Compound; Symmetry; Functional; Result
strontium cadmium uranium sulfide (Sr2CdUS5); Cmc21; r2SCAN+rVV10; "number of electrons in occupied 4d states per Cd atom 10; VBM-referenced center of mass of the occupied Cd 4d partial DOS -8.91 eV; number of electrons in occupied 6d states per U atom 2.4; number of electrons in occupied 5f states per U atom 2.9; VBM-referenced center of mass of the occupied U 5f partial DOS -1.17 eV; number of electrons in occupied 3p states per S atom 5.0"
Ag2VO(P2O7); P21/c; r2SCAN+U; "number of electrons in occupied 2p states per O atom 5.0; VBM-referenced center of mass of the occupied O 2p partial DOS -4.30 eV"
Ba3Al2Sn2; Immm; r²SCAN; "number of electrons in occupied 5p states per Ba atom 6.0; centre of gravity of the occupied Ba 5p states with respect to the Fermi energy -14.13 eV; number of electrons in occupied 3p states per Al atom 2.6; centre of gravity of the occupied Al 3p states with respect to the Fermi energy -2.32 eV; number of electrons in occupied 5s states per Sn atom 1.5; centre of gravity of the occupied Sn 5s states with respect to the Fermi energy -7.19 eV"
Mn2Fe2NiIrAl2; P-4m2; r²SCAN; "number of electrons in occupied 3d states per Mn atom 5.7; centre of gravity of the occupied Mn 3d states with respect to the Fermi energy -2.55 eV; number of electrons in occupied 3d states per Fe atom 6.9; centre of gravity of the occupied Fe 3d states with respect to the Fermi energy -1.99 eV; number of electrons in occupied 3d states per Ni atom 8.8; centre of gravity of the occupied Ni 3d states with respect to the Fermi energy -2.37 eV"
barium lanthanum nickel germanide (BaLaNi2Ge4); Amm2; r²SCAN; "number of electrons in occupied 3d states per Ni atom 8.9; centre of gravity of the occupied Ni 3d states with respect to the Fermi energy -1.92 eV; number of electrons in occupied 4s states per Ge atom 1.5; centre of gravity of the occupied Ge 4s states with respect to the Fermi energy -8.44 eV; number of electrons in occupied 4p states per Ge atom 3.0; centre of gravity of the occupied Ge 4p states with respect to the Fermi energy -2.71 eV"
Sc4Pt5In; P4/mmm; r²SCAN; "number of electrons in occupied 3d states per Sc atom 1.8; centre of gravity of the occupied Sc 3d states with respect to the Fermi energy -3.09 eV; number of electrons in occupied 5d states per Pt atom 9.0; centre of gravity of the occupied Pt 5d states with respect to the Fermi energy -3.70 eV; number of electrons in occupied 5s states per In atom 1.1; centre of gravity of the occupied In 5s states with respect to the Fermi energy -6.52 eV"
C15H10N4; P-1; r2SCAN+rVV10; "number of electrons in occupied 2p states per C atom 2.7; VBM-referenced center of mass of the occupied C 2p partial DOS -5.48 eV; number of electrons in occupied 1s states per H atom 0.7; VBM-referenced center of mass of the occupied H 1s partial DOS -5.91 eV; number of electrons in occupied 2p states per N atom 3.3; VBM-referenced center of mass of the occupied N 2p partial DOS -4.25 eV"
Co5Zn4 intermetallic; I4/mmm; r²SCAN; "number of electrons in occupied 3d states per Co atom 7.9; centre of gravity of the occupied Co 3d states with respect to the Fermi energy -2.46 eV; number of electrons in occupied 3d states per Zn atom 10; centre of gravity of the occupied Zn 3d states with respect to the Fermi energy -7.72 eV"
C12H16Br2CuN4O4; P21/c; r2SCAN+rVV10; "number of electrons in occupied 2p states per C atom 2.5; VBM-referenced center of mass of the occupied C 2p partial DOS -5.54 eV; number of electrons in occupied 2p states per O atom 4.9; VBM-referenced center of mass of the occupied O 2p partial DOS -4.36 eV; number of electrons in occupied 4p states per Br atom 5.7; VBM-referenced center of mass of the occupied Br 4p partial DOS -1.05 eV"
C11H17Cl3O4; P21; r2SCAN+rVV10; "number of electrons in occupied 3p states per Cl atom 5.0; VBM-referenced center of mass of the occupied Cl 3p partial DOS -2.75 eV"
zirconium bismuth nitride (Zr5Bi3N); P63/mcm; r²SCAN; "number of electrons in occupied 2p states per N atom 4.1; centre of gravity of the occupied N 2p states with respect to the Fermi energy -4.88 eV"
magnesium iridium palladium silicide (Mg4IrPdSi2); P-6m2; r²SCAN; "number of electrons in occupied 5d states per Ir atom 8.4; centre of gravity of the occupied Ir 5d states with respect to the Fermi energy -3.31 eV; number of electrons in occupied 4d states per Pd atom 9.4; centre of gravity of the occupied Pd 4d states with respect to the Fermi energy -4.44 eV; number of electrons in occupied 3p states per Si atom 3.6; centre of gravity of the occupied Si 3p states with respect to the Fermi energy -3.67 eV"
RhPt9Sn2 intermetallic; P4/mmm; r²SCAN; "number of electrons in occupied 5p states per Sn atom 2.5; centre of gravity of the occupied Sn 5p states with respect to the Fermi energy -5.36 eV"
C15H16N4O2; P-1; r2SCAN+rVV10; "number of electrons in occupied 2p states per C atom 2.8; VBM-referenced center of mass of the occupied C 2p partial DOS -4.97 eV; number of electrons in occupied 1s states per H atom 0.6; VBM-referenced center of mass of the occupied H 1s partial DOS -6.12 eV; number of electrons in occupied 2p states per O atom 5.0; VBM-referenced center of mass of the occupied O 2p partial DOS -3.70 eV"
strontium lead tin oxide (Sr2PbSnO6); P21/c; r²SCAN; "number of electrons in occupied 5p states per Sn atom 0.9; VBM-referenced center of mass of the occupied Sn 5p partial DOS -3.15 eV; number of electrons in occupied 2p states per O atom 5.1; VBM-referenced center of mass of the occupied O 2p partial DOS -1.42 eV"
GeSi2As3; C2/m; r2SCAN+rVV10; "number of electrons in occupied 4s states per Ge atom 1.3; VBM-referenced center of mass of the occupied Ge 4s partial DOS -9.31 eV; number of electrons in occupied 4p states per Ge atom 2.6; number of electrons in occupied 3p states per Si atom 2.5; number of electrons in occupied 4s states per As atom 1.7; VBM-referenced center of mass of the occupied As 4s partial DOS -10.63 eV"